First-principles data

Within PBE0, Sc2AlN3 (space group P-3m1, trigonal) is found to have a calculated VBM–CBM gap of 2.1 eV.